CeBr₃ [P6₃/m, no. 176] by DFT (PBEsol) → atomic volume 29.4 A^3/atom